Q: What does r²SCAN give for PbIn₂SnO₆ (space group R3̄, No. 148) (at 6 GPa) (remark: doubtful: two programs disagree under PBEsol)?
A: The orientationally averaged effective hole mass (harmonic average) is 1.437 m0.

Q: What does MGGAC give for carbon ditelluride (space group Pbcn, No. 60) (remark: doubtful)?
A: The orientationally averaged effective hole mass (harmonic average) is 0.526 m0.